DFT results

compound & space group & case & functional & remark & result \\
\hline
orthorhombic YSi & Cmcm & substitutional Si on the Y sublattice paired with a single Y vacancy & PBEsol & the same calculation in r2SCAN missed its lab check on diffusion in compounds; a lower path may exist & migration barrier along c 1.60 eV; c-axis diffusion activation energy Q, E$_{f}$ + E$_{m}$, stoichiometric composition at 300 °C 6.09 eV; diffusion barrier along [001] with the lowest metastable state along the pathway as the energy zero 1.44 eV \\
single H atom inserted into amorphous WSi$_{2}$ & - & averaged over the simulated samples & r²SCAN on a learned potential's geometries & the chain of hops may not join up in DFT; a learned potential made the glass & mean hop length along the easiest endless path 1.5 Å \\
InGaZnO$_{4}$ (amorphous, quench rate = 3 K/ps) & - & O atom (bonded to 3 In at 1.99 to 2.15 Å), no defects, quench #8 & r²SCAN with semicore states & such values missed their lab check; a learned potential made the glass & ¹⁷O quadrupole coupling constant (C_Q) 4.75 MHz \\
Co substituting for Si at the coincidence interface of B20 CoSi(001) with TiN(001) & - & 1 antisite/0.77 nm², 4:9 surface-cell match, twist angle 0°, strain in TiN of -2.4% and -2.4% & PBEsol & the same calculation in r2SCAN missed its lab check; an idealized interface, with no sites tried inside the TiN; the interface was relaxed in a higher electronic state & negative of the Rice–Wang embrittling potency for an antisite atom on the TiN fracture surface 4.89 eV \\
gas-phase dissociative electron attachment e⁻ + InCpMe → InCp + CH3⁻ & - & - & PBE0-D3(BJ)//ωB97X-D3(BJ) & not checked against measurements & 0 K thermochemical limit for the reaction 0.30 eV \\
splitting of chemisorbed C$_{2}$H$_{2}$ into adsorbed CHC and a hydrogen adatom on Si-terminated CoSi$_{2}$(111) & - & - & RPBE//rev-vdW-DF2 & - & activation barrier relative to the adsorbed reactant 1.78 eV; TS energy vs. gas-phase reactant -0.06 eV \\
reaction Ru(Me-amd)2(CO)2* + O* → Ru(CH3NC(CH3)NCH2)(Me-amd)(CO)2* + OH* on Ru(0001) & - & Me-amd: N,N'-dimethylacetamidinate & rev-vdW-DF2 & - & transition-state C–H bond length for the bond being broken 1.46 Å; d$_{TS}$(H-O), forming bond 1.27 Å; abs(ν$_{imag}$) at the TS, rigid slab 1426 cm-1; q$_{Bader}$(ads) at the TS -1.67 e; ZPE(TS) − ZPE(reactant state) -0.17 eV \\
cubic Mo & Im$\bar{3}$m & freestanding [100]-oriented nanowire, 1.69 nm in diameter,, longitudinal transport at 300 K, 45 atoms per period & RPBE on rescaled r²SCAN geometries & not checked against measurements & ballistic conductance 31.8 G₀; Sharvin conductance per unit area 1.09 ×10¹⁵ S/m²; area-normalized ballistic conductance relative to bulk 0.872; conductivity relative to bulk at the same constant relaxation time 0.478 \\
a-Al$_{2}$O$_{3}$ slab with 7.2 surface OH per nm² & - & reaction O-H* + Ru(EtCp)(NC4H4) → O-Ru(EtCp)* + pyrrole (Ru(EtCp)(NC4H4) = (ethylcyclopentadienyl)(pyrrolyl)ruthenium), 1.11 nm² surface unit cell, gas-phase pressure of 10 Pa & transition-state theory on optB88-vdW//r²SCAN+rVV10 & r2SCAN+rVV10 missed its lab check on sticking probabilities; a lower path may exist; one patch of a glass that a learned potential made; the slab has a lower form & Arrhenius activation energy referenced to the adsorbed state at 250 °C 1.72 eV; log10 of the first-order rate constant for reaction of the adsorbed species, in s⁻¹, at 250 °C -2.7; log10 of the reverse rate constant in s⁻¹ at 250 °C 10.5; log10 γ (γ = reaction probability per collision) at 250 °C -2.0 \\
reaction of NbCl$_{5}$ with SiH$_{4}$ to form Nb(SiH$_{3}$)Cl$_{4}$ and HCl in the gas phase & - & - & transition-state theory with Eckart tunneling on PBE0-D3(BJ)//ωB97X-D3(BJ) & not checked against measurements & log10 of the bimolecular rate constant in cm³/(molecule·s) at 100 °C (high-pressure limit) -28.0; log10 of the bimolecular rate constant in cm³/(molecule·s) at 200 °C (high-pressure limit) -24.7; log10 of the bimolecular rate constant in cm³/(molecule·s) at 300 °C (high-pressure limit) -22.6; log10 of the bimolecular rate constant in cm³/(molecule·s) at 400 °C (high-pressure limit) -21.0 \\
Ta-doped 2H-MoSe$_{2}$ (P63/mmc) with 4.17% of Mo sites substituted (6.7×10²⁰ cm⁻³) & - & layered bulk, periodic dopants (q = 0), undoped r2SCAN+rVV10 cell, w/o SOC & r²SCAN on r²SCAN+rVV10 geometries & the same calculation in HSE06 missed its lab check; the sampled k-points may miss some valleys & optical effective mass of the undoped host with the same number of holes in a jellium background 1.00 m_0; bare plasma energy of the undoped host with the same number of holes in jellium 0.961 eV \\
gaseous RhH2(OH)(CO)3 & - & - & ωB97X-D3(BJ) & a species has a lower, rearranged form & total dipole moment 2.64 D \\
Ge in place of one Al atom in the top plane of the Al/Sc-terminated Al3Sc(111) surface & - & - & RPBE on rescaled rev-vdW-DF2 geometries & the same calculation in rev-vdW-DF2 missed its lab check on pure metals & formation energy of substitutional Ge on the Al site (referenced to the elemental solids) -0.46 eV; energy of the impurity at this site relative to the same kind of site 4.9 Å deep (negative means more stable here) -0.54 eV \\
amorphous oxide with a metal composition of In:Ga:Zn = 2:1:2 & - & O atom (bonded to 1 In and 2 Ga; 3.84 Å from the defect) at interstitial H (charge -1; as a hydroxyl; nearest metals Ga at 2.5 Å, Ga at 2.6 Å, Zn at 2.7 Å, Zn at 2.7 Å and Zn at 3.0 Å) & HSE06 on r²SCAN geometries & such values missed their lab check; a learned potential made the glass; it may ionize in a larger cell; metals trap two of the electrons, and in HSE06 such forms are almost never as stable as charge +1; includes a lasting rearrangement of the glass & ¹⁷O quadrupole coupling constant (C_Q) 3.06 MHz \\
alpha-GaN & - & Ru at the Ga position (Ru$_{Ga}$), total spin moment of 1 μB in the +2 charge state and 0 μB in the +1 charge state & r2SCAN & such values missed their lab check & emission FWHM at 0 K for electron capture in charge state +2 0.39 eV \\
the gas-phase abstraction Al(CH3CH(CH3)O)(CH3)2 + CH3 → Al(CH3CH(CH3)O)(CH2)(CH3) + CH4 & - & - & transition-state theory with Eckart tunneling on PBE0-D3(BJ)//ωB97X-D3(BJ) & - & log10 of the bimolecular rate constant in cm³/(molecule·s) at 100 °C (high-pressure limit) -17.6; log10 of the bimolecular rate constant in cm³/(molecule·s) at 200 °C (high-pressure limit) -16.9; log10 of the bimolecular rate constant in cm³/(molecule·s) at 300 °C (high-pressure limit) -16.3; log10 of the bimolecular rate constant in cm³/(molecule·s) at 400 °C (high-pressure limit) -15.9 \\
amorphous In-Ga-Zn oxide (In:Ga:Zn = 4:2:3) & - & Ga atom (neighbours O at 1.82, 1.89, 1.94 and 2.19 Å; H at 1.68 Å; nearest metal Zn at 3.03 Å; 1.68 Å from the defect) at an O vacancy holding one H (charge -1; as H on metal; the missing O was bonded to 2 In and 1 Ga; nearest metals Ga at 1.7 Å, In at 2.1 Å, Zn at 2.7 Å, In at 3.4 Å and Zn at 3.5 Å) & r²SCAN ΔSCF & not checked against measurements; a learned potential made the glass; it may ionize in a larger cell; metals trap two of the electrons, and in HSE06 such forms are almost never as stable as charge +1; includes a lasting rearrangement of the glass; without the cell's charged background, about 0.2 eV higher per unit of positive charge & gallium 2p core-level binding energy minus its mean value in the film without defects 0.09 eV \\
cubic SiC & F$\bar{4}$3m & three-layer (111) twin lamella, both boundaries taken together, periodic images 53 Å apart & HSE06 on r²SCAN geometries & not checked against measurements & computed energy gap E$_{g}$ of the pristine crystal (no fault) 2.226 eV \\
the gas-phase dissociative electron attachment e⁻ + Sn(NEtMe)3 → Sn(NEtMe)2 + NEtMe⁻ & - & - & PBE0-D3(BJ)//ωB97X-D3(BJ) & not checked against measurements & 0 K thermochemical limit for the reaction 0.27 eV \\
gas-phase dissociation BH3(NCMe) → BH3 + MeCN & - & NCMe: acetonitrile & CCSD(T)//ωB97X-D3(BJ) & not checked against measurements & ΔE$_{diss}$(0 K) 0.79 eV \\
wurtzite GaN containing 50 at.% scandium relative to total cations & - & (0001) film biaxially strained by +3%, one Ga$_{24}$Sc$_{24}$N$_{48}$ SQS, P reversal in 48 f.u., lowest path found, path unconstrained & r2SCAN & not checked against measurements & polarisation switching barrier 35.2 meV per formula unit \\
gas-phase reaction YCp3 + NH3 → YCp2(NH2) + CpH & - & - & ωB97M-V//PBE0-D3(BJ) & not checked against measurements & ΔH$_{rxn}$ at 298 K 89.1 kJ/mol; free energy change ΔG for the reaction at 298 K, 1 bar 73 kJ/mol; free energy change ΔG for the reaction at 500 K, 1 bar 63 kJ/mol; free energy change ΔG for the reaction at 700 K, 1 bar 52 kJ/mol \\
gas-phase abstraction Ir(MeCp)(cod) + CH3 → Ir(cyclo[CH2CH2CHCHCH2CHCHCH])(MeCp) + CH4 & - & cod: 1,5-cyclooctadiene & ωB97X-D3(BJ) & - & ΔS of reaction at 1 bar and 298 K 2.6 J/(mol K); ZPE contribution to the enthalpy of reaction 1.4 kJ/mol \\
symmetric tilt grain boundary in hcp Os with tilt axis [1$\bar{1}$00] and grain boundary plane (11$\bar{2}$1) & - & - & PBEsol + Landauer transport & the same calculation in r2SCAN missed its lab check & ASR (area-specific resistance) 0.552 fΩ m²; ⟨R⟩, average electron reflection probability 41.3 %; G/A (Landauer) 0.7488 ×10¹⁵ S/m² \\
V_OH defect (one H inside an O vacancy) in a-In-Ga-Zn-O with In:Ga:Zn = 1:4:1 & - & mean over 4 sampled sites with 3 Ga nearby & HSE06 & a learned potential made the glass; not checked against measurements & E$_{a}$,min of a single metal-to-metal H hop, q = +1 1.97 eV \\
HfCl4 adsorbed on hydroxylated wurtzite ZnO(0001), with 5.6 bridging OH per nm² & - & coverage 0.92 per nm², intact & RPA@PBEsol//r²SCAN+rVV10 & not checked against measurements; the slab has an unscreened polarization field; a bond of the surface opens & E$_{slab}$+ads − E$_{slab}$ − E$_{ads}$,free -3.55 eV \\
trigonal V$_{2}$N & P$\bar{3}$1m & vacancy-mediated migration of Cu, on the V sublattice, in a pair with one V vacancy & HSE06 on r²SCAN geometries & not checked against measurements; a hybrid on so coarse a k-mesh is unreliable in a metal; activation energies built on it missed their lab check & migration energy in the (001) plane 0.94 eV \\
second intermediate in the aqueous cleavage of the Si-O bond of Si(OH)3-OSiH3 (a cluster model of SiO2) by water (helped by H2PO4⁻) & - & 3 further explicit waters, etchant at 1 mol/L, associative path; at this point: adduct & B3LYP-D4/C-PCM & - & Si(central)–O(leaving) bond length 1.775 Å \\
the gas-phase dissociation Fe(C4H6)(CO)⁺ → Fe(CO) + 1,3-C4H6⁺ & - & ligand: butadiene & ωB97M-V//ωB97X-D3(BJ) & not checked against measurements; a ground state's spin is unsure & ΔE$_{diss}$(0 K) 4.70 eV \\
the gas-phase dissociative ionization e⁻ + SnMe(vinyl) → SnMe⁺ + C2H3 + 2 e⁻ & - & - & CCSD(T)//ωB97X-D3(BJ) & not checked against measurements & 0 K thermochemical limit for the reaction 9.57 eV \\
amorphous In-Zn oxide (In:Zn = 1:1) & - & O atom (bonded to 1 In and 3 Zn; 3.94 Å from the defect) at an O vacancy holding two H (charge 0; as two H on metals; the missing O was bonded to 4 In; nearest metals In at 2.1 Å, In at 2.2 Å, In at 2.2 Å, In at 2.3 Å and Zn at 3.5 Å) & r2SCAN & not checked against measurements; a learned potential made the glass; with the core hole its sign may differ & initial-state ΔBE(O 1s) vs. the O mean in the defect-free film 0.26 eV; initial-state oxygen 1s core-electron binding energy minus that of the same atom without the defect 0.03 eV \\
alpha-quartz SiO2 & P3221 & Se on O's site, net spin 2 μB at charge +2 and 1 μB at charge +1, in a metastable form at charge +1 & DD-r²SCAN & the spin is unsure; such values missed their lab check & emission FWHM at 0 K for electron capture in charge state +2 0.58 eV; emission FWHM at 0 K for hole capture in charge state +1 0.57 eV \\